Simulation summary

compound & system & theory & remark & result \\
\hline
oxygen-vacancy–nitrogen complex near the interface of an amorphous Al2O3 film on amorphous InGaZnO4 & depth in a-Al2O3 = 5.1 Å, relative to interface 1 & DFT (r2SCAN) & one site in one model; the same calculation in HSE06 missed its lab check & (+1/0) charge transition level above the a-InGaZnO4 VBM 0.54 eV; (0/-1) charge transition level above the a-InGaZnO4 VBM 1.33 eV \\
an O vacancy near the interface of amorphous SiO2 on amorphous InGaZnO4 (model 2) & 5.7 Å into the amorphous SiO2 from interface 1, at a site bonded to 2 Si & HISS & one site in one model; a metastable level in HSE06; the same calculation in HSE06 missed its lab check & (+2/+1) charge transition level above the a-InGaZnO4 VBM 3.36 eV; (+1/0) charge transition level above the a-InGaZnO4 VBM 0.85 eV \\
near-interfacial V_O in an amorphous HfO2/InGaZnO4 bilayer, both layers amorphous & 1.8 Å from interface 2 in a-HfO2, coordinated by 3 Hf & HISS & one site in one model; one charge is only metastable; the defect moves or rebonds away from this site; the carrier is trapped on other atoms nearby; not converged with the cell's size; a lower structure may be missing; the same calculation in HSE06 missed its lab check & (+2/0) charge transition level above the a-InGaZnO4 VBM 4.93 eV \\